Computed values

With GGA-PBEsol, we obtain for Hf₃O₈Ti (R3̄m, no. 166) (at p = 12 GPa) a harmonic mean of the directional hole effective masses of 0.731 mₑ.
With HSE06+D3(BJ), we obtain for SSbSc₃Te₅ (R3m, no. 160) a theoretical min. direct gap of 1.200 eV.
Calculations on Be₃Hg₃SeTe₅ (P3m1, no. 156) (+2% strain applied along the [0001] axis) with GGA-PBEsol yield a theoretical bandgap of 0.00 eV.
With r²SCAN, we obtain for BiGe₂LaO₆ (R3̄m, no. 166) a formation energy per atom of -1.67 eV per atom.
Calculations on Xe (xenon) (Im3̄m, no. 229) ([001], [110] shear strain component = +1.2%) with HSE06+D3 yield an average nearest-neighbor distance of 4.534 Å.
Calculations on Zr4Ti4CdAg3 (I4mm) with rVV10 yield an atomic volume of 19.8 Å3/atom.
With HSE12s, we obtain for B₂Mn₅ (C2/c, no. 15) (+1% strain applied along the [010] axis) (remark: doubtful: the result may owe much to the strain of another method's geometry) a magnetization M of 2.32 μB/atom.
Calculations on B2 HfRu (+3% strain applied along the [111] axis) with GGA-PBEsol yield a minimum optical phonon frequency ω_min at the Γ point (imaginary modes negative) of 156.7 cm-1.